Calculated properties

1. amorphous InGaZnO<sub>4</sub>, O atom (bonded to 2 In and 1 Ga; 2.50 Å from the defect) at interstitial H (charge -1; as H on metal; nearest metals In at 1.9 Å, In at 2.2 Å, Ga at 2.6 Å, Ga at 2.6 Å and Zn at 2.8 Å): LAK on r2SCAN geometries (remark: such values missed their lab check; a learned potential made the glass; usually not the lowest form at this charge) oxygen-17 quadrupolar coupling C_Q 4.30 MHz